First-principles data

Within PBEsol, CuAgLi in Imma is found to have an elastic Debye temperature of 319.1 K. Within SevenNet-l3i5 (machine-learned potential), Bi3Eu in P4/mmm is found to have an elastic Debye temperature of 71.88 K.